formula, system, method, remark, Bader charge on the attacked S atom [e], Bader effective charge of the departing S atom [e], q_Bader(Cl of the molecule) [e], Bader charge on the transferred H atom [e]
non-crystalline GeS2, "reaction S-S + HCl → S-Cl + H-S of one molecule with one S-S bond, at one 2.05 Å bond picked for a low transition state, with the attacked S bonded to 1 S and 1 Ge, and the leaving S to 1 S and 1 Ge at an angle of 100° to the bond, with the molecule beside it, before it reacts", r2SCAN+rVV10, a learned potential made the glass, -0.31, -0.33, -0.31, 0.31